Calculated properties

formula & case & functional & remark & log10 r (r in s⁻¹ per free site), from the gas phase at 1 Torr and 400 °C & log10 r (r in s⁻¹ per free site), from the gas phase at 1 Torr and 600 °C & log10 r (r in s⁻¹ per free site), from the gas phase at 1 Torr and 800 °C & log10 r (r in s⁻¹ per free site), from the gas phase at 1 Torr and 1000 °C & log₁₀ of the first-order rate constant for reaction from the adsorbed state, in s⁻¹, at 400 °C & log₁₀ of the first-order rate constant for reaction from the adsorbed state, in s⁻¹, at 600 °C \\
\hline
Si(001)-(2×1) with all other surface sites capped by Cl & reaction GeH4(g) → GeH3* + H* (dissociative adsorption) at the two atoms of one dimer (bare Si and bare Si), periodic surface cell, 2.36 nm² & transition-state theory on HSE06-D3(BJ)//r²SCAN+rVV10 with a ωB97M-V cluster correction & r2SCAN+rVV10 missed its lab check on barriers & 4.3 & 4.0 & 3.8 & 3.8 & 9.6 & 10.2 \\